{"compound": "InLiSiSe₄", "space_group": "P222₁, No. 17", "system": "element: Se", "method": "r2SCAN, initial state alone", "mean initial-state EB(Se 3d5/2) [eV]": 52.96, "initial-state ΔEB of Se 3d5/2 (max − min over sites) [eV]": 1.57}
{"compound": "CrSBr (chromium sulfide bromide)", "space_group": "Pmmn, No. 59", "method": "r2SCAN meta-GGA", "maximum eigenvalue of the hole effective-mass tensor [m0]": 3.09, "splitting between the top two valence bands at the VBM [eV]": 0.32, "closest approach in energy of the next band to the lowest conduction band in the vicinity of the CBM [eV]": 0.00, "smallest energy separation to the next band among states near the valence band maximum [eV]": 0.14}